coherently strained V on Ru(0001) by r2SCAN+rVV10 (remark: this method missed its lab check on wetting) -> incremental formation energy per atom of layer 1 vs. unstrained bulk metal (negative values indicate wetting) -0.01 eV, formation energy per atom of monolayer 2 relative to the unstrained bulk metal -0.10 eV, formation energy per atom of monolayer 3 relative to the unstrained bulk metal 0.08 eV, areal energy cost of depositing the first monolayer from the bulk metal (negative if favorable) -0.02 J/m2, adsorption energy per atom of the first monolayer, free-atom reference (positive = exothermic) 4.92 eV, energy change per atom on swapping the first monolayer with the substrate's outermost layer -0.50 eV
dissociation of adsorbed CH3O into HCHO* and H* on Si-terminated t-MoSi2(112) (tetragonal) by harmonic transition-state theory on rev-vdW-DF2 (remark: this method missed its lab check on barriers) -> base-10 logarithm of the forward reaction rate constant in s⁻¹ at 200 °C -4.5, base-10 logarithm of the forward reaction rate constant in s⁻¹ at 300 °C -1.5, base-10 logarithm of the forward reaction rate constant in s⁻¹ at 400 °C 0.6, log10 of the reverse rate constant in s⁻¹ at 300 °C, per site at unit coverages 1.8
gaseous InMe2(NMe3), name: dimethyl(trimethylamine)indium by ωB97M-V without VV10//ωB97X-D3(BJ) (remark: not checked against measurements) -> rotationally averaged electronic polarisability in the static limit 18.9 Å³
single gas-phase pair of neutral Ti and Os atoms, state: lowest found, energy reference: free atoms by scalar-relativistic PBE0 (remark: not checked against measurements) -> pair interaction energy at an interatomic distance of 0.7 Å 663.6 eV, pair interaction energy at an interatomic distance of 0.8 Å 375.7 eV, pair interaction energy at an interatomic distance of 0.9 Å 216.5 eV
the gas-phase ion-pair formation e⁻ + MoSF2 → MoF2⁺ + S⁻ + e⁻ by B2GP-PLYP-D3(BJ)//ωB97X-D3(BJ) (remark: not checked against measurements; spin-contaminated) -> thermodynamic energy threshold E_thr at 0 K 11.43 eV
the reaction Ru(tmm)* → Ru* + tmm* on Ru(0001), tmm: trimethylenemethane by RPBE//rev-vdW-DF2 (remark: this method puts whole depositions too far uphill) -> ΔE_rxn (species adsorbed separately) -0.44 eV
otherwise H-terminated 4H-SiC(11-20), reaction CH3* + H* → CH4(g) (recombinative desorption) at two bonded surface atoms (Si-CH3 and C-H), periodic surface cell, 1.07 nm² by RPBE//r2SCAN+rVV10 (remark: r2SCAN+rVV10 missed its lab check on barriers) -> activation energy barrier (Ea) 3.31 eV, reverse barrier from the adsorbed products 1.20 eV
gaseous HfI⁻, triplet, anion of: hafnium monoiodide by ωB97M-V//ωB97X-D3(BJ) (remark: the singlet is spin-contaminated, so the true gap is probably about twice this) -> singlet–triplet splitting ΔEST (singlet minus triplet, no ZPE) 0.27 eV
NiAl(110) (clean surface), surface Al atom (bonded to 6 Ni and 2 Al, and to N of the adsorbate; 0.6 Å above the adsorbate-free surface's top heavy atom) beside intact adsorbed HfCp(NMe2)3, at a coverage of 1.08/nm² by RPBE ΔSCF on r2SCAN+rVV10 geometries (remark: its lab check passed, but had no case like this; its calibration, in a metal, may not carry over) -> Al 2p3/2 core-electron binding energy (CEBE) from EF on a scale anchored to one measured line 72.78 eV
amorphous In-Ga-Zn-O (In:Ga:Zn = 1:2:1), O atom (bonded to 2 Ga and 2 Zn; to 2 Ga and 1 Zn without the defect; 2.35 Å from the defect) at an O vacancy holding one H (charge -1; as H on metal; the missing O was bonded to 3 Ga; nearest metals Ga at 1.4 Å, Zn at 2.0 Å, Ga at 2.3 Å, Zn at 3.0 Å and Ga at 3.2 Å) by r²SCAN (remark: not checked against measurements; a learned potential made the glass; metals trap two of the electrons, and in HSE06 such forms are almost never as stable as charge +1; without the cell's charged background, about 0.2 eV higher per unit of positive charge; with the core hole its sign may differ) -> initial-state O 1s core-level shift (CLS) from the mean O binding energy in the defect-free film -0.31 eV, initial-state chemical shift of the O 1s XPS binding energy from the same atom's defect-free value -0.42 eV
amorphous oxide of In and Zn in the atomic ratio 2:1, O atom (bonded to 4 In; 3.08 Å from the defect) at an O vacancy (charge +2; the missing O was bonded to 3 In; nearest metals In at 2.2 Å, In at 2.4 Å, In at 2.6 Å, In at 3.2 Å and Zn at 3.3 Å) by r²SCAN (remark: not checked against measurements; a learned potential made the glass; without the cell's charged background, about 0.2 eV higher per unit of positive charge; with the core hole its sign may differ) -> initial-state O 1s core-level shift (CLS) from the mean O binding energy in the defect-free film 0.26 eV, initial-state chemical shift of the O 1s XPS binding energy from the same atom's defect-free value 0.04 eV
the gas-phase reaction Si2Cl6 → SiCl4 + SiCl2 by RPBE//PBE0-D3(BJ) (remark: the same calculation in ωB97M-V missed its lab check on main-group barriers) -> enthalpy of activation at 298 K for a single step 175.1 kJ mol⁻¹
SiCl4 adsorption complex on clean Cu(111), intact molecule, surface coverage 1.14 nm^-2 by r2SCAN+rVV10 (remark: this method missed its lab check; at best metastable, as a reacted form is lower in r2SCAN+rVV10) -> electronic adsorption energy ΔE_ads, exothermic negative -0.51 eV
Mo3Si (Pm-3n), Si on Mo's site by RPBE + dilute-defect thermodynamics with r2SCAN vibrations (remark: not checked against measurements) -> base-10 logarithm of the equilibrium number of defects per lattice site at 400 °C in the stoichiometric compound -11.0, lg cd at thermal equilibrium, 400 °C, +0.2 at.% Mo off stoichiometry, cd per lattice site -19.4, lg cd at thermal equilibrium, 400 °C, +0.2 at.% Si off stoichiometry, cd per lattice site -2.7
cation-codoped polar orthorhombic ZrO2 containing Sc (3.12% of cation sites) and Ta (3.12% of cation sites), unstressed, one Zr30ScTaO64 special quasi-random structure, single-domain, long axis labelled 1, positive 3 along the polarization relative to the fluorite parent phase by GGA-PBEsol (remark: not checked against measurements) -> stiffness matrix element C11 363 GPa, stiffness matrix element C22 374 GPa, stiffness matrix element C33 363 GPa, stiffness matrix element C23 125 GPa, stiffness matrix element C13 110 GPa, stiffness matrix element C12 144 GPa
In2O3 (Ia-3) with Cl on 2.08% of the O sites (9.5×10²⁰ cm⁻³), periodic array of neutral dopants, at the undoped r2SCAN lattice, no spin-orbit coupling by TASK on r2SCAN geometries (remark: the same calculation in HSE06 missed its lab check) -> calculated doping-induced band gap change between the host-like band edges -0.024 eV
O3 adsorbed on amorphous Si2N2O with 1.7 NH2, 3.4 OH and 3.4 NH per nm², coverage 0.85 per nm², intact by HSE06-D3//r2SCAN+rVV10 (remark: not checked against measurements; the gap nearly closes, so it's sensitive to the cell and method; one small patch, and a learned potential made the glass; the surface is metastable, as it has a lower form; at best metastable, as a reacted form is lower in r2SCAN+rVV10) -> electronic adsorption energy ΔE_ads, exothermic negative -0.27 eV
gaseous Ru(chd)(CO)3, chd: 1,3-cyclohexadiene by PBE0-D3(BJ) -> magnitude of the electric dipole moment, μ 2.64 D, highest occupied molecular orbital energy -6.57 eV, calculated energy gap between the HOMO and LUMO 5.84 eV, zero-point energy (ZPE) 396.4 kJ mol⁻¹, absolute entropy at 298 K and standard pressure 462 J/(mol K)
Cl/Si(001)-(2×1) with one subsurface P atom under the active site, reaction H2(g) + Cl* → H* + HCl(g) (exchange with a surface group; the two bonds swap partners) at a surface Si atom, periodic surface cell, 2.36 nm² by RPBE//r2SCAN+rVV10 (remark: not checked against measurements) -> activation barrier relative to the adsorbed state 2.33 eV, ΔE‡ measured from the infinitely separated reactants 2.34 eV, reverse barrier from the adsorbed products 1.83 eV
bare TiN(100), reaction W(CO)6 → W(CO)5* + CO*, 1.16 nm² cell by rev-vdW-DF2//r2SCAN+rVV10 (remark: r2SCAN+rVV10 missed its lab check on barriers) -> activation energy from the adsorbed state 0.53 eV, transition-state level, with the zero of energy at the separated reactants -0.61 eV
amorphous phase of HfSiO4, reaction Si-O + H2O → Si-OH + H-O of one molecule with one Si-O bond, at a typical Si–O–Si linkage of 140°, breaking bond 1.62 Å, target Si bonded to 4 O, leaving O to 2 Si by r2SCAN+rVV10 (remark: a learned potential made the glass; the highest of 2 saddles; rough, as the saddle's unstable mode wasn't resolved) -> transition-state ΔZPE with respect to the free molecule and the bare glass 0.11 eV
an extra Mo atom in amorphous Al2O3, charge +2, mean over cells' lowest sites by r²SCAN (remark: this method missed its lab check; a learned potential made the glass) -> separation of the molybdenum atom from its closest neighbor 2.10 Å
Pca2_1 ZrO2 (111) slab in vacuum (5 cation layers), polar axis [001], 1 added O (peroxo) per side per 46 Å² cell by r2SCAN+rVV10 (remark: not checked against measurements; it may have no barrier to the lower form; only metastable; the k-mesh can miss a band edge) -> ionization potential (IP) on the positive-polarization side 5.10 eV, IP (P⁻ surface) 6.97 eV, EA of the positively polarized surface 3.13 eV, electron affinity (EA) on the face with negative polarisation charge 4.99 eV, calculated electronic band gap (counting any surface states) 1.97 eV
wurtzite aluminum nitride (#186), Ga incorporated on the Al sublattice neighboring O incorporated on the N sublattice, most stable geometry for each charge state by HSE (remark: not checked against measurements) -> (+/-) level relative to the valence band maximum 4.56 eV, dε(+1/-1)/dP, referenced to the VBM 16 meV/GPa, shift per unit pressure of the (+1/-1) trap depth measured from the conduction band edge, EC − ET 27 meV/GPa
the aqueous cleavage of the Si-O bond of SiF3-OSi(NH2)3 (a cluster model of silicon oxynitride) by HF with H3O⁺, 3 further explicit waters, etchant at 1 mol/L, its parts already together, associative path by LC-ωPBE-D3(BJ)/SMD//B3LYP-D4 (remark: this method missed its lab check) -> Gibbs energy change ΔG for forming the prereaction complex from the separated reactants at 25 °C -20.8 kJ mol⁻¹, G_rel of the Si–F bond-forming, H-transfer transition state TS1 (25 °C, zero at separated reactants) -13.4 kJ mol⁻¹, Gibbs free energy of the first intermediate (adduct) relative to the separated reactants at 25 °C -64.9 kJ mol⁻¹, free energy of the second transition state (formation of the Si–O bond) relative to the isolated reactants at 25 °C -40.0 kJ mol⁻¹, ΔG of the second intermediate vs. separated reactants (adduct, 25 °C) -74.7 kJ mol⁻¹, G(INT3, adduct) − G(separated reactants) at 25 °C -44.8 kJ mol⁻¹
capture of a free electron by vapor-phase MnH(CO)5 with dissociation to MnH(CO)4⁻ + CO by ωB97M-V//ωB97X-D3(BJ) (remark: not checked against measurements) -> thermodynamic energy threshold E_thr at 0 K -0.25 eV
In2O3 (amorphous), O atom (of a hydroxyl; neighbours In at 2.27 Å (which has 6 O), In at 2.33 Å (6 O); H at 0.978 Å; 0.98 Å from the defect) at interstitial H (charge +1; as a hydroxyl; nearest metals In at 2.6 Å, In at 2.8 Å, In at 2.9 Å, In at 3.2 Å and In at 3.3 Å), spectrum broadened by 1 eV, photon energies calibrated using the experimental ZnO peak by LAK with a full core hole on r2SCAN geometries (remark: such values missed their lab check; a learned potential made the glass) -> oxygen K-edge XAS onset (0.25 Mb cross-section threshold) 533.02 eV, O K-edge absorption centroid position in the 528–548 eV window 538.38 eV, O K-edge XAS peak position (1st of 2 peaks) 535.6 eV, E_peak (O K-edge XAS, 2nd of 2 peaks) 539.0 eV
gas-phase dissociative ionization e⁻ + ZnMe(nPr) → Zn(nPr) + CH3⁺ + 2 e⁻ by CCSD(T)//ωB97X-D3(BJ) (remark: not checked against measurements) -> thermodynamic energy threshold E_thr at 0 K 12.96 eV
m-hafnium oxide, interstitial Ir atom, total magnetic moment 1 μB for q = +2 and 0 μB for q = +1 by DD-r2SCAN -> configuration coordinate displacement ΔQ for the +2/+1 transition 2.54 amu^½ Å, maximum atomic displacement between charge states +2 and +1 0.16 Å
Ga dangling bond with two As and one O back-bond near the Al2O3/cation-terminated In0.5Ga0.5As(001) interface, 0.5 Å into the In0.5Ga0.5As from interface 1, the upper cation-terminated (001) face of In0.5Ga0.5As against Al2O3, total charge +1, reaction: Ga-H → bare Ga + H in a nearby bond by r²SCAN (remark: one path at one site in one model; the bonds that change differ from those named; not checked against measurements) -> energy of the final state relative to the neutral passivated site alone and a hole at the valence edge of In0.5Ga0.5As 0.73 eV
Co(CH2CHCH2)(CO)3* dissociation to Co(CH2CHCH)(CO)3* and H* on the Co/Si-terminated CoSi(100) surface with 14.1 preadsorbed Si atoms per nm², cell cross-section 1.56 nm^2 by rev-vdW-DF2 (remark: this method missed its lab check on clean surfaces' barriers; the surface itself rearranges) -> transition-state level on the energy profile, with the gas-phase reactant as zero 0.14 eV
perovskite SrTiO3 with 2 Nd for Sr and 1 Sr vacancy in 4 formula units, lowest arrangement found, stress-free, space group Cm, pseudocubic axes a ≤ b ≤ c, single domain at 0 K and fixed strain by GGA-PBEsol (remark: the same calculation in r2SCAN+rVV10 missed its lab check; a very soft mode makes the permittivity uncertain along one axis; functionals disagree over twofold along one direction; the cell is polar, so this may be a frozen ferroelectric's response; omits the quantum motion that keeps real SrTiO3 non-polar) -> lowest principal static k-value 96.4, second-largest eigenvalue of the total (electronic + ionic) dielectric tensor 136, static relative permittivity εr (maximum principal value) 550